Calculated properties

tetragonal TiAgAl<sub>2</sub> (P4/mmm)
functional: GGA-PBE
ΔE<sub>f</sub>: -0.30 eV/atom

cubic Sr<sub>2</sub>InPO<sub>6</sub> (Fm-3m)
functional: r²SCAN
remark: doubtful: it includes the strain energy of another functional's geometry
ΔE<sub>f</sub>: -2.55 eV/atom

L10 FePd (P4/mmm)
functional: GGA-PBE
ΔE<sub>f</sub>: -0.06 eV/atom

monoclinic TiW<sub>5</sub>N<sub>6</sub> (C2/m)
functional: PET-OMat-S (machine-learned potential)
ΔE<sub>f</sub>: -0.28 eV/atom

TaSi3C2Ge2 (Pm)
functional: GGA-PBEsol
ΔE<sub>f</sub>: 0.25 eV/atom

trigonal LaLuO<sub>3</sub> (lanthanum lutetium oxide) (P3m1)
functional: PW91
remark: doubtful: it includes the strain energy of another functional's geometry
ΔE<sub>f</sub>: -3.41 eV/atom

tetragonal SrVAs<sub>2</sub> (I4/mmm)
functional: PET-OMat-S (machine-learned potential)
ΔE<sub>f</sub>: -0.68 eV/atom

monoclinic Co<sub>3</sub>Al<sub>5</sub> (Pm)
functional: PET-OMat-S (machine-learned potential)
ΔE<sub>f</sub>: -0.32 eV/atom